At the an optimally tuned hybrid with spin-orbit coupling level, LiBeSb (space group P63mc) shows a computed electronic band gap of 1.17 eV.
At the DFT-r2SCAN level, Ba2ScUO6 (space group Fm-3m) shows a density ρ of 7.05 g/cm3, a formation energy with respect to competing phases of -79 meV/atom and a cohesive energy Ec of 6.64 eV/atom.
At the r2SCAN+rVV10 level, rhombohedral Y₄As₂Te₃ (space group R-3m) shows a total magnetic moment per atom of 0.00 μB per atom.
According to r2SCAN+U, Ni10O11 (space group C2/m) has an average volume per atom of 10.0 A^3/atom.